Computed values

With PET-OMAD-S (machine-learned potential), we obtain for Al2In6GaScN10 [No. 5] an energy relative to the composition-weighted average of ScIn3AlN5 and GaIn3AlN5 in their Imm2 forms of 2.654 meV per atom.